tetragonal Be1 Cd1 Te4 Zn2 (space group P$\bar{4}$m2, tetragonal) was studied in PET-OMat-S (machine-learned potential), where its energy of formation equals -0.4 eV per atom.